Simulation summary

1. CH3F adsorbed on Rh(211): rev-vdW-DF2 (remark: this method missed its lab check) adsorption energy (negative if bound) -0.35 eV, formation energy (against CH4(g), HF(g) and H2(g)) 0.76 eV
2. amorphous indium-gallium oxide (3:1 In:Ga), Ga atom (bonded to 4 O; 2.86 Å from the defect) at an O vacancy holding one H (charge +1; as H on metal; the missing O was bonded to 3 In and 1 Ga; nearest metals In at 2.0 Å, In at 2.2 Å, In at 2.3 Å, Ga at 2.9 Å and In at 3.7 Å): LAK on r2SCAN geometries (remark: such values missed their lab check; a learned potential made the glass) quadrupole coupling C_Q of ⁷¹Ga 13.3 MHz
3. a free-standing (100) film of 8 cation layers cut from rock salt (Fm-3m) MgO, 2×2 cell, with 4 H2O taken up on each face per 35 Å² cell: r2SCAN+rVV10 (remark: not checked against measurements) change from the bulk in the spacing between cation layers 1 and 2 (counted from the surface, mean of both faces) 2.1 %, change from the bulk in the spacing between cation layers 2 and 3 (counted from the surface, mean of both faces) -0.2 %, change from the bulk in the spacing between cation layers 3 and 4 (counted from the surface, mean of both faces) 0.2 %, change from the bulk in the spacing between cation layers 4 and 5 (counted from the surface, mean of both faces) 0.0 %
4. polar orthorhombic (Pca21) ZrO₂ with Ga on 12.5% of the cation sites and F on 6.25% of the anion sites, 0 GPa, one Zr₂₈Ga₄O₆₀F₄ quasirandom supercell, spatially uniform +P to −P switching, cross-plane oxygen motion through Pbcm: HSE06 on r2SCAN+rVV10 geometries calculated band gap (at the transition state) 5.3 eV
5. GaN (wurtzite), Sc content 16.7% of cation sites, (0001) layer biaxially strained by +3%, one quasi-random Ga₄₀Sc₈N₄₈ structure, one polar domain: r2SCAN+rVV10 (remark: not checked against measurements) elastic constant C11 279 GPa, elastic constant C12 106 GPa, elastic constant C13 103 GPa, elastic constant C33 248 GPa, elastic constant C44 94 GPa
6. amorphous indium-zinc oxide (1:5 In:Zn), O atom (bonded to 2 In and 2 Zn; 2.71 Å from the defect) at an O vacancy (charge 0; the missing O was bonded to 4 Zn; nearest metals Zn at 1.7 Å, Zn at 1.9 Å, Zn at 2.1 Å, Zn at 2.8 Å and Zn at 2.9 Å): DFT (r2SCAN) (remark: not checked against measurements; a learned potential made the glass; it may ionize in a larger cell; with the core hole its sign may differ) initial-state O 1s binding-energy shift (relative to its element's mean in the defect-free film) 0.01 eV, initial-state O 1s binding-energy shift (relative to the same atom without the defect) 0.21 eV
7. transition state of the gas-phase oxidative addition Ir(hfac)(CO)2 + H2 → IrH2(hfac)(CO)2, singlet path; hfac: hexafluoroacetylacetonate: ωB97X-D3(BJ) magnitude of the imaginary frequency 200 cm-1, total Hirshfeld charge on the first reactant's atoms -0.08 e
8. gaseous WO2H(OiPr), name: hydrido(isopropoxo)dioxotungsten: PBE0-D3(BJ)//ωB97X-D3(BJ) (remark: not checked against measurements) vertical ionization energy 10.73 eV, adiabatic ionization energy 10.31 eV, vertical electron affinity 0.43 eV, adiabatic electron affinity 1.11 eV, anion vertical detachment energy 2.12 eV